Computed values

[LAK with a full core hole on r2SCAN geometries] InGaZnO₄ (amorphous), O atom (neighbours Ga at 1.92 Å (which has 5 O), Zn at 1.97 Å (4 O), Zn at 2.06 Å (5 O), In at 2.18 Å (5 O)), melt-quench model no. 8, without defects, 1 eV smearing, energy calibration from the experimental ZnO peak position (remark: not checked against measurements; a learned potential made the glass): absolute height of the 1st of 4 peaks in the oxygen K-edge absorption spectrum = 1.21 Mb, X-ray absorption cross-section σ at the 2nd of 4 O K-edge peaks = 0.55 Mb, O K-edge XANES intensity at the top of peak 3 of 4 (as a cross section) = 0.58 Mb, σ_abs at the 4th of 4 O K-edge maxima = 0.41 Mb
[r2SCAN with a full core hole] amorphous indium gallium zinc oxide with an atomic ratio of In:Ga:Zn = 4:2:3, O atom (neighbours Ga at 1.83 Å (which has 4 O), Ga at 1.97 Å (5 O), In at 2.15 Å (6 O)), melt-quench model no. 1, without defects, 1 eV smearing, energy calibration from the experimental ZnO peak position (remark: not checked against measurements; a learned potential made the glass): absolute height of the 1st of 2 peaks in the oxygen K-edge absorption spectrum = 1.07 Mb, X-ray absorption cross-section σ at the 2nd of 2 O K-edge peaks = 0.90 Mb